DFT results

We ran r²SCAN+D4 on AgRhS2 (P21/m) and found that its bulk elastic modulus is 102 GPa. When SrGe3 (I4/mmm) is calculated with r2SCAN, the bulk elastic modulus is 50 GPa.